{"compound": "reaction Ni(CO)4* → Ni(CO)3* + CO* on Al/Ni-terminated NiAl(110) precovered with 4.3 C2H5 per nm²", "system": "0.94 nm² cell", "method": "harmonic transition-state theory on optB88-vdW//rev-vdW-DF2", "remark": "the same calculation in rev-vdW-DF2 missed its lab check on clean surfaces' barriers; the layer rearranges into a higher form than its reference, and a lower one may exist; may be too fast, as any rise to the separated fragments isn't counted", "log10 of the forward rate constant in s⁻¹ at 200 °C": 0.9, "log10 of the forward rate constant in s⁻¹ at 300 °C": 2.5, "log10 of the forward rate constant in s⁻¹ at 400 °C": 3.6, "log10 of the probability of reaction per impinging gas molecule at 300 °C, provided the layer does not block it": -11.3}
{"compound": "the reaction cyclo[CH(SiI)CHCHCHCH]* → (Cp)* + SiI* on Ru/Si-terminated CsCl-type RuSi(110)", "method": "harmonic transition-state theory on optB88-vdW//rev-vdW-DF2", "remark": "the same calculation in rev-vdW-DF2 missed its lab check on barriers", "log10 of the forward rate constant in s⁻¹ at 200 °C": 4.9, "log10 of the forward rate constant in s⁻¹ at 300 °C": 6.4, "log10 of the forward rate constant in s⁻¹ at 400 °C": 7.3, "log10 kb (s⁻¹ per site, unit coverages) at 300 °C": 9.9}
{"compound": "RuF* + H* → Ru* + HF* on Ru(0001)", "method": "harmonic transition-state theory on RPBE//rev-vdW-DF2", "remark": "the saddle is only one stage's, and another may be higher; DFT didn't follow the whole path", "log10 k_fwd (s⁻¹ per site, unit coverages) at 200 °C": -3.1, "log10 k_fwd (s⁻¹ per site, unit coverages) at 300 °C": -0.2, "log10 k_fwd (s⁻¹ per site, unit coverages) at 400 °C": 1.9, "log10 kb (s⁻¹ per site, unit coverages) at 300 °C": 12.2}
{"compound": "the reaction TiCl4* + H* → TiCl3* + HCl* on Si-terminated C49-TiSi2(021) (axes a < c < b)", "method": "harmonic transition-state theory on r²SCAN+rVV10//rev-vdW-DF2", "remark": "the same calculation in rev-vdW-DF2 missed its lab check on barriers; the path may rise further; only an estimate, as no saddle converged", "log10 k_fwd (s⁻¹ per site, unit coverages) at 200 °C": 5.5, "log10 k_fwd (s⁻¹ per site, unit coverages) at 300 °C": 6.7, "log10 k_fwd (s⁻¹ per site, unit coverages) at 400 °C": 7.5}
{"compound": "reaction Mo((CH3)3CNH2)N* → MoN* + (CH3)3CNH2* on Mo/N-terminated β-Mo2N(001)", "method": "harmonic transition-state theory on RPBE//rev-vdW-DF2", "remark": "the saddle has no imaginary mode on a rigid slab; an earlier saddle may be higher; the saddle is mainly another motion than the bond's breaking", "log10 of the forward rate constant in s⁻¹ at 200 °C": 2.1, "log10 of the forward rate constant in s⁻¹ at 300 °C": 3.8, "log10 of the forward rate constant in s⁻¹ at 400 °C": 5.0, "log10 kb (s⁻¹ per site, unit coverages) at 300 °C": 9.5}
{"compound": "reaction NiCl* → Ni* + Cl* on the Ni/Si-terminated NiSi(111) surface", "method": "harmonic transition-state theory on r²SCAN+rVV10//rev-vdW-DF2", "remark": "the same calculation in rev-vdW-DF2 missed its lab check on barriers; the saddle has no imaginary mode on a rigid slab; the surface itself rearranges; the barrier may be too low, as DFT didn't follow the whole path", "log10 of the forward rate constant in s⁻¹ at 200 °C": 3.7, "log10 of the forward rate constant in s⁻¹ at 300 °C": 5.3, "log10 of the forward rate constant in s⁻¹ at 400 °C": 6.3, "log10 kb (s⁻¹ per site, unit coverages) at 300 °C": 3.8}
{"compound": "the reaction CHC(CF3)O* + O* → CC(CF3)O* + OH* on Ir(111)", "method": "harmonic transition-state theory on RPBE//rev-vdW-DF2", "log10 k_fwd (s⁻¹ per site, unit coverages) at 200 °C": -3.7, "log10 k_fwd (s⁻¹ per site, unit coverages) at 300 °C": -0.7, "log10 k_fwd (s⁻¹ per site, unit coverages) at 400 °C": 1.4, "log10 kb (s⁻¹ per site, unit coverages) at 300 °C": 3.5}
{"compound": "AlH(CH3)2F* + TiF3* -> Ti(CH3)F3* + AlH(CH3)F* on Al-terminated Al3Ti (110)", "method": "harmonic transition-state theory on r²SCAN+rVV10//rev-vdW-DF2", "remark": "the same calculation in rev-vdW-DF2 missed its lab check on barriers; may include the slab's own magnetism", "log10 k_fwd (s⁻¹ per site, unit coverages) at 200 °C": 8.3, "log10 k_fwd (s⁻¹ per site, unit coverages) at 300 °C": 8.8, "log10 k_fwd (s⁻¹ per site, unit coverages) at 400 °C": 9.1}
{"compound": "CCN* → CN* + C* step on the tetragonal WSi2(112) surface with Si termination", "method": "harmonic transition-state theory on rev-vdW-DF2", "remark": "this method missed its lab check on barriers", "log10 of the forward rate constant in s⁻¹ at 200 °C": -4.4, "log10 of the forward rate constant in s⁻¹ at 300 °C": -1.3, "log10 of the forward rate constant in s⁻¹ at 400 °C": 0.9}
{"compound": "MoO2* → MoO* + O* on Si-terminated tetragonal MoSi2(112) with 16.9 preadsorbed Si atoms/nm²", "system": "1.24 nm² cell", "method": "harmonic transition-state theory on RPBE//rev-vdW-DF2", "remark": "the surface itself rearranges; the layer rearranges into a lower form than its reference; the layer has a lower arrangement that the search missed; the barrier may be far too high, as the path may not begin at the reactant's lowest pose; counts from the reactant's rearranged layer; no saddle was found on the path", "log10 of the forward rate constant in s⁻¹ at 200 °C": -1.2, "log10 of the forward rate constant in s⁻¹ at 300 °C": 1.3, "log10 of the forward rate constant in s⁻¹ at 400 °C": 3.1, "log10 kb (s⁻¹ per site, unit coverages) at 300 °C": -1.2}
{"compound": "reaction Ti(CH3CH(CH3)O)4* → Ti(CH3CH(CH3)O)3* + CH3CH(CH3)O* on N/Ti-terminated TiN(100)", "method": "harmonic transition-state theory on optB88-vdW//rev-vdW-DF2", "remark": "the same calculation in rev-vdW-DF2 missed its lab check on barriers", "log10 of the forward rate constant in s⁻¹ at 200 °C": -3.1, "log10 of the forward rate constant in s⁻¹ at 300 °C": -0.1, "log10 of the forward rate constant in s⁻¹ at 400 °C": 1.9, "log10 kb (s⁻¹ per site, unit coverages) at 300 °C": 8.7, "base-10 logarithm of the reactive sticking coefficient at 300 °C": 0.0}
{"compound": "reaction Ti(N(CH3)2)2(CH3)Cl* + H* → Ti(N(CH3)2)2Cl* + CH4* on Al-terminated γ-TiAl(110)", "method": "harmonic transition-state theory on optB88-vdW//rev-vdW-DF2", "remark": "the same calculation in rev-vdW-DF2 missed its lab check on barriers", "log10 k_fwd (s⁻¹ per site, unit coverages) at 200 °C": 0.0, "log10 k_fwd (s⁻¹ per site, unit coverages) at 300 °C": 2.4, "log10 k_fwd (s⁻¹ per site, unit coverages) at 400 °C": 4.1, "log10 kb (s⁻¹ per site, unit coverages) at 300 °C": -3.1}
{"compound": "step SiH4* + Cl* → SiH3* + HCl* on CoSi2(111) with Si termination", "method": "harmonic transition-state theory on RPBE//rev-vdW-DF2", "remark": "an adsorbed state has a lower form, perhaps behind a barrier; only an estimate, as no saddle converged", "log10 k_fwd (s⁻¹ per site, unit coverages) at 200 °C": 7.0, "log10 k_fwd (s⁻¹ per site, unit coverages) at 300 °C": 7.9, "log10 k_fwd (s⁻¹ per site, unit coverages) at 400 °C": 8.5}
{"compound": "Rh(acac)2* → Rh(acac)* + acac* on Rh(111)", "system": "acac: acetylacetonate", "method": "harmonic transition-state theory on rev-vdW-DF2", "remark": "this method missed its lab check on barriers; DFT didn't follow the whole path", "log10 of the forward rate constant in s⁻¹ at 200 °C": 2.2, "log10 of the forward rate constant in s⁻¹ at 300 °C": 4.4, "log10 of the forward rate constant in s⁻¹ at 400 °C": 5.8, "log10 kb (s⁻¹ per site, unit coverages) at 300 °C": 9.2}
{"compound": "the reaction (CH3)3CN* → CH3C(CH2)(CH3)N* + H* on Mo(111)", "method": "harmonic transition-state theory on optB88-vdW//rev-vdW-DF2", "remark": "the same calculation in rev-vdW-DF2 missed its lab check on barriers", "log10 of the forward rate constant in s⁻¹ at 200 °C": 6.3, "log10 of the forward rate constant in s⁻¹ at 300 °C": 7.4, "log10 of the forward rate constant in s⁻¹ at 400 °C": 8.1, "log10 kb (s⁻¹ per site, unit coverages) at 300 °C": 5.1}
{"compound": "CH2NC* dissociation into CH2* and CN* on the Co/Si-terminated CoSi(100) surface", "method": "harmonic transition-state theory on r²SCAN+rVV10//rev-vdW-DF2", "remark": "the same calculation in rev-vdW-DF2 missed its lab check on barriers; the slab's lower magnetic state isn't used", "log10 of the forward rate constant in s⁻¹ at 200 °C": 2.9, "log10 of the forward rate constant in s⁻¹ at 300 °C": 4.8, "log10 of the forward rate constant in s⁻¹ at 400 °C": 6.1, "log10 kb (s⁻¹ per site, unit coverages) at 300 °C": 3.5}